Within optB88-vdW//rev-vdW-DF2, BHCl₂(a) → BHCl(a) + Cl(a) on the W(110) facet (remark: the same calculation in rev-vdW-DF2 missed its lab check) is found to have an energy barrier for the surface reaction from the adsorbed initial state of 0.09 eV and a transition-state energy relative to the gas-phase reactant of -2.25 eV.
the reaction CH3C(CH2)C(CH2)CH2* → CH3C(CH)C(CH2)CH2* + H* on Al-terminated RuAl(100) was studied in rev-vdW-DF2 (remark: this method missed its lab check), where its energy barrier for the surface reaction from the adsorbed initial state equals 1.29 eV.
the decomposition of adsorbed Rh(hfac)(CO)₂ to adsorbed Rh(CO)₂ and adsorbed hexafluoroacetylacetonate on Rh(211) (hfac: hexafluoroacetylacetonate) was studied in rev-vdW-DF2 (remark: this method missed its lab check; DFT didn't follow the whole path), where its energy barrier for the surface reaction from the adsorbed initial state equals 0.54 eV and its transition-state energy relative to the gas-phase reactant equals -3.35 eV.
Within optB88-vdW//rev-vdW-DF2, CH₃NC(CH₃)NC(a) → CH₂NC(CH₃)NC(a) + H(a) on the Ni(111) facet (remark: the same calculation in rev-vdW-DF2 missed its lab check) is found to have an energy barrier for the surface reaction from the adsorbed initial state of 0.89 eV.
Within r2SCAN+rVV10//rev-vdW-DF2, the reaction Ti(CH3NCH2)(N(CH3)2)* → Ti(N(CH3)2)* + CH3NCH2* on Al-terminated Al3Ti(110) (remark: the same calculation in rev-vdW-DF2 missed its lab check; may include the slab's own magnetism; the program warned about an electronic state) is found to have an energy barrier for the surface reaction from the adsorbed initial state of 1.77 eV.
Within optB88-vdW//rev-vdW-DF2, the reaction Ir(MeCp)(chd)* → Ir(MeCp)* + chd* on Ir(111) (chd: 1,3-cyclohexadiene) (remark: the same calculation in rev-vdW-DF2 missed its lab check; the path may rise further; only an estimate, as no saddle converged) is found to have an energy barrier for the surface reaction from the adsorbed initial state of 1.42 eV and a transition-state energy relative to the gas-phase reactant of 0.15 eV.
Within rev-vdW-DF2, the reaction CHC* → CH* + C* on Ru(0001) precovered with 3.9 CO per nm² (1.02 nm² cell) (remark: this method missed its lab check on clean surfaces' barriers) is found to have an energy barrier for the surface reaction from the adsorbed initial state of 1.10 eV, an Ea,rev (from separately adsorbed products) of 1.22 eV and a change in transition-state energy from the clean surface, with both energies relative to the gas of 0.12 eV.
H atom transfer from adsorbed CH₂N to the Si-terminated C54-TiSi₂(111) surface, leaving HCN* was studied in r2SCAN+rVV10//rev-vdW-DF2 (remark: the same calculation in rev-vdW-DF2 missed its lab check), where its energy barrier for the surface reaction from the adsorbed initial state equals 0.61 eV.